Calculated properties

gamma2-Al8Mn5 (R3m), Mg_Al center (next to 9 Al and 3 Mn), 1-in-16 replacement
functional: r2SCAN
lattice parameter a: 13.00 Å
lattice parameter c: 7.853 Å
mean distance between the dopant and its 12 nearest neighbours: 2.716 Å
change in average atomic volume: 2.897 %

(100)-oriented InNi2Np2 surface (P4/mbm), 3.5-Å-thick slab
functional: vdW-DF2
remark: not the ground state; doubtful: it includes the strain energy of another functional's geometry
E_surf: 0.83 J/m2

(100)-oriented MoCs2OCl5 surface (I4mm), 7.2-Å-thick slab
functional: PBEsol
VBM depth below vacuum: 5.34 eV

NbRb2Cl6 (Fm-3m)
functional: SOGGA
DOS within ~0.4 eV of E_F: 0.792 states/eV per atom

Nb2Ti (I4/mmm), Hf_Ti center, 1-in-9 replacement
functional: BEEF-vdW
DOS within ~0.4 eV of E_F: 1.620 states/eV per atom

(11-20)-oriented CoFe4Mn2 surface (R3m), 6.1-Å-thick slab
functional: r2SCAN+rVV10
DOS within ~0.2 eV of E_F: 0.637 states/eV per atom
DOS spin polarization near E_F: -54.87 %
maximum spin magnetic moment on a single atom: 4.171 Bohr magnetons

Fe2Co3, (0001) film, about 8 Å thick ({111} on the underlying cubic axes)
functional: WC
DOS within ~0.2 eV of E_F: 0.873 states/eV per atom
DOS spin polarization near E_F: -68.94 %
maximum spin magnetic moment on a single atom: 2.636 Bohr magnetons

(11-20)-oriented Ti2MgC surface (R-3m), 4.6-Å-thick slab
functional: r2SCAN+D3(BJ)
remark: doubtful: it includes the strain energy of another functional's geometry
E_surf: 2.48 J/m2